Calculated properties

DD-r2SCAN gives a Ga interstitial (Ga_{i}) in GaP (net spin 0 μB at charge +1 and 1 μB at charge 0) (remark: one charge is never the lowest (negative U); one vibration describes it poorly; from an extrapolated curve; such barriers missed their lab check, and real ones can be far lower) an electron capture barrier Eb (classical, CCD, initial charge state q = +1) of 0.18 eV and a non-radiative electron-capture barrier by Marcus theory, starting from charge state +1 of 0.09 eV. hybrid DFT (HSE06) gives the O-Te pair (O_{i}–Te_{Si}) in Si (net spin 0 μB at charge +2 and 1 μB at charge +1) (remark: from an extrapolated curve; such barriers missed their lab check, and real ones can be far lower) an electron capture barrier Eb (classical, CCD, initial charge state q = +2) of 1.19 eV.